Simulation summary

compound & case & method & remark & infrared intensity per cell for polarization perpendicular to the surface [km/mol] \\
\hline
α-cristobalite SiO2(101) with 4.9 single silanols per nm² & band of the torsion of OH bonded to Si (mixed with the Si-O stretch of OH bonded to Hf and Si; bend of OH bonded to Hf; one mode per cell) at the reacting site before the step O-HfCl2(OH)* + H2O → O-HfCl(OH)2* + HCl (earlier: HfCl4 binds at O-H and loses Cl as HCl, then H2O replaces the grafted group's Cl with OH, releasing HCl), 1.6 nm² cell & r2SCAN+rVV10 & not checked against measurements & 4.5 \\